{"compound": "ordered LiGaSi0.75Ge0.25", "space_group": "P-43m, no. 215", "method": "PET-OMat-S (machine-learned potential)", "bulk modulus [GPa]": 64}
{"compound": "CaFI", "space_group": "P63/mmc", "system": "(11-20) surface, 8.3 Å film", "method": "LDA", "electron affinity [eV]": 1.92}
{"compound": "tantalum titanium carbide Ta2TiC3", "space_group": "I4/mmm, no. 139", "system": "substitutional niobium impurity at the titanium site (Nb_{Ti}), 1 in 5", "method": "r2SCAN", "density of states within about 0.4 eV of the Fermi level [states/eV per atom]": 0.290}
{"compound": "α-Co", "space_group": "P6_3/mmc, no. 194", "method": "RPBE", "net magnetic moment [μB/atom]": 1.56, "measured": "saturation moment per atom 1.71 μB (298 K)"}
{"compound": "t-ZrO2", "system": "(100) slab, 7.2 Å film", "method": "PBEsol", "ionization energy [eV]": 5.90}
{"compound": "ordered Mg0.2Zn0.8O", "space_group": "Cm, no. 8", "system": "neutral zinc vacancy (V_{Zn}) (site 4 of 4), 30-atom cell", "method": "PBE", "net spin moment of the cell [μB]": 1.999, "largest spin moment on one atom [μB]": 0.251}
{"compound": "Co-Ag-Al compound Co2Ag2Al3", "space_group": "Cm, no. 8", "method": "SevenNet-l3i5 (machine-learned potential)", "volume [Å³/atom]": 15.1}
{"compound": "niobium molybdenum arsenide NbMoAs4", "space_group": "C2/m, no. 12", "system": "(100) slab, 16.8 Å film", "method": "PBEsol", "work function [eV]": 4.71}
{"compound": "ordered InSe0.5S0.5", "space_group": "R3m, no. 160", "method": "PBE+D3(BJ)", "lowest optical phonon at the zone centre (negative if imaginary) [cm⁻¹]": 41.54}
{"compound": "Ta3Sn", "space_group": "Pm-3n", "method": "revTPSS", "remark": "doubtful", "density of states within about 0.4 eV of the Fermi level [states/eV per atom]": 0.897}
{"compound": "TiTaGe2Si2", "space_group": "F222, no. 22", "system": "(110) slab, 4.2 Å film", "method": "PBEsol", "density of states within about 0.2 eV of the Fermi level [states/eV per atom]": 0.470}
{"compound": "Hf2TiS6", "space_group": "P-3m1", "system": "In substituting for Hf, 12.5% In", "method": "r2SCAN+D3(BJ)", "lattice constant a [Å]": 3.568, "lattice constant c [Å]": 17.20, "mean distance from the doped site to its 6 nearest neighbours [Å]": 2.591, "change in volume per atom [%]": -0.484}
{"compound": "Hf-Au compound Hf2Au", "space_group": "I4/mmm, no. 139", "system": "(001) slab, 17.3 Å film", "method": "PW91", "density of states within about 0.2 eV of the Fermi level [states/eV per atom]": 1.063}
{"compound": "sodium aluminum germanide NaAlGe", "space_group": "P4/nmm, no. 129", "system": "substitutional copper impurity at the germanium site (Cu_{Ge}), 1 in 8", "method": "PBE", "substitution energy [eV]": 0.83}
{"compound": "zircon-type ZrSiO4", "system": "(110) slab, 4.6 Å film", "method": "PBEsol", "computed smallest direct gap [eV]": 4.083}
{"compound": "Hf2ZrSSe5", "space_group": "Cm, no. 8", "method": "rev-vdW-DF2", "volume [Å³/atom]": 24.5}